Calculated properties

[LDA] SnSi₅ (P3m1), phosphorus replacing silicon (site 2 of 5), 1 out of 20: energy of substitution = 0.29 eV
[PBE] PdNiSi₂ (P2₁) (remark: doubtful: it includes the strain energy of another functional's geometry): heat of formation = -0.29 eV per atom
[LDA] Sc₂InAl₃N₆ (P31m), (10-10)-oriented surface, thickness t = 9.8 Å: calculated band gap = 2.12 eV
[PBE] Ti₃Hf₂C₂N₃ (R3m), neutral carbon vacancy (next to 3 Hf and 3 Ti), 40-atom simulation cell: mean outward relaxation of the nearest neighbours around the defect = 0.077 Å, largest displacement of a host atom = 0.116 Å
[PBEsol] TiMo₂ (P2₁/m), (010)-oriented surface, thickness t = 4.4 Å: mean nearest-neighbour distance = 2.507 Å, extent of the slab's atomic coordinates along the surface normal = 2.105 Å, minimum nearest-neighbour distance = 2.496 Å
[SevenNet-l3i5 (machine-learned potential)] gahnite (zinc aluminate), neutral zinc vacancy, 28-atom simulation cell, with respect to the elemental phases: E_f = 6.07 eV
[PET-OMat-S (machine-learned potential)] ordered GaP₀.₂₅As₀.₅Sb₀.₂₅ (Cm): heat of formation = -0.27 eV per atom
[PBEsol] HfZr₂O₆ (C2): heat of formation = -3.22 eV per atom
[r²SCAN] ordered Hf₀.₂₅Ti₀.₇₅O₂ (P-4m2), niobium replacing titanium (site 2 of 2), Nb doping level: 16.7%: calculated largest energy gap near the Fermi level = 2.464 eV, calculated E_gap (HOMO-LUMO) = 0.000 eV
[PBEsol] ordered Sn₀.₂₅Si₀.₂₅Ge₀.₅ (I-42d), (110)-oriented surface, film thickness: 4.1 Å, termination: H: electron affinity (EA) = 3.09 eV
[LDA] barium zirconium oxide (I4/mcm), nitrogen replacing oxygen (site 1 of 2), 1 out of 18 (remark: doubtful: it includes the strain energy of another functional's geometry): energy of substitution = 5.34 eV
[MS2] Fe2P-type Pt₂Ge (remark: doubtful: it includes the strain energy of another functional's geometry): heat of formation = -0.40 eV per atom
[PBEsol] LiIr (P-6m2), Pt substituting for Ir, 1 in 18: energy of substitution = -0.67 eV
[PBE] ordered Hf₀.₅Ti₀.₅N (P1), neutral titanium vacancy (site 1 of 3), 24-atom simulation cell: DOS within ~0.4 eV of EF = 0.321 states/eV per atom
[PBEsol] Al (Fm-3m), neutral Al interstitial, 36-atom cell: largest displacement of a host atom = 1.153 Å
[PBE] PtNiAl₂ (Pmn2₁): volume per atom = 14.1 Å³ per atom